Computed values

Crystal & Space group & Case & Functional & Remark & Result \\
\hline
tetragonal Cs2SiCl5Br & I4mm & - & DFT (PBEsol) & - & atomic volume 29.8 Å³ per atom \\
LaPdZnGa2 & I-4m2 & - & DFT (r2SCAN) & - & ρλ along the c-axis 10.83 10⁻¹⁶ Ω m² \\
tetragonal W2IrCo intermetallic & P4/mmm & on the lattice of W2IrRh & BEEF-vdW & - & computed bandgap 0.00 eV \\
hexagonal BaAgBi intermetallic & P63/mmc & - & DFT (r2SCAN) & - & lowest Γ-point phonon frequency excluding acoustic modes (imaginary reported as negative) 40.40 cm^-1 \\
tetragonal Mn5SbTe2 & I4/mmm & - & r2SCAN+rVV10 & doubtful: it relaxed to a cell whose proportions differ from the given one's by over 8% & lowest Γ-point phonon frequency excluding acoustic modes (imaginary reported as negative) 57.49 cm^-1 \\
orthorhombic SrZnGa intermetallic & Imm2 & - & r2SCAN+D3(BJ)+SOC & - & formation energy -0.43 eV per atom \\
tetragonal Pt8Pd2ZnHg intermetallic & I4/mmm & on the lattice of Pt8Ni2ZnHg & DFT (PBEsol) & - & lowest Γ-point phonon frequency excluding acoustic modes (imaginary reported as negative) 55.76 cm^-1 \\
monoclinic rhodium silicide Rh3Si2 & C2/m & - & DFT (r2SCAN) & - & length of lattice vector a 6.869 Å; lattice constant b 3.967 Å; c-axis length 5.059 Å; calculated density 8.792 g/cm^3; average nearest-neighbor distance ⟨d_NN⟩ 2.403 Å; mean separation ⟨d⟩ between rhodium and its 11 closest neighbors 2.660 Å \\
tetragonal BSi2Sb & I-42d & - & DFT (PBEsol) & - & bulk modulus B_0 97 GPa \\
orthorhombic strontium palladium hydride SrPdH4 & Immm & +4.5% shear strain between [001] and [100] & hybrid DFT (HSE06) & without LO-TO splitting & top zone-centre optical mode 1968 cm^-1 \\
orthorhombic palladium platinum germanide PdPtGe2 & Pmn21 & - & hybrid DFT (HSE06) & - & density of states within about 0.4 eV of the Fermi energy 0.231 states/eV per atom; highest phonon frequency at q = 0 for the cell used in the calculation 249.9 cm^-1; formation energy referenced to the Pnma phases of PtGe and PdGe -12.09 meV/atom \\
orthorhombic yttrium nickel silicide Y2Ni2Si & Immm & on the lattice of Sc2Ni2Si & DFT (r2SCAN) & - & average nearest-neighbor distance ⟨d_NN⟩ 2.474 Å; mean Y-site bond distance (CN = 15) 2.978 Å \\
monoclinic rubidium gold copper selenide Rb2AuCuSe2 & C2/m & -1% uniaxial strain along [001] & DFT (PBEsol) & - & static dielectric constant ε_0 8.6 \\
trigonal niobium tungsten hafnium carbide NbWHfC3 & P3m1 & - & DFT (PBEsol) & - & lowest Γ-point phonon frequency excluding acoustic modes (imaginary reported as negative) 79.99 cm^-1 \\
orthorhombic W2RuNi intermetallic & Pmm2 & +2% uniaxial strain along [001], other dimensions held & r2SCAN-L & - & Fermi velocity averaged over the Fermi surface 3.293 10⁵ m/s; E(ε) − E(0) 6.747 meV/atom; uniaxial normal stress (compression negative) 7.957 GPa \\
trigonal Hf2SSeTe2 & P3m1 & - & r2SCAN+rVV10 & - & VRH shear modulus G 21.65 GPa; polycrystalline Young's modulus (Hill) 52.80 GPa; elastic stiffness coefficient c11 105.3 GPa; elastic stiffness coefficient c12 21.74 GPa; elastic stiffness coefficient c13 9.63 GPa; elastic stiffness coefficient c33 33.87 GPa \\